r2SCAN+rVV10 gives U2H2I3Br (P3m1) a magnetization M of 0.0 μB/atom.

r2SCAN+rVV10 predicts that orthorhombic Ag2GeSe4Si (Pmn21) has a principal EFG component Vzz at the Si site of 1.34 ×10²¹ V/m² and a Si quadrupolar asymmetry parameter ηQ of 0.83.

r2SCAN+rVV10 predicts that Sn-119 Moessbauer spectrometry of monoclinic S5SeSn6 (C2/m) has an average Mössbauer isomer shift (IS) referenced to CaSnO3 or SnO2 of 3.77 mm/s.

r2SCAN gives tetragonal Fe2IrPt9 (P4/mmm) a ΔHf of -0.2 eV per atom.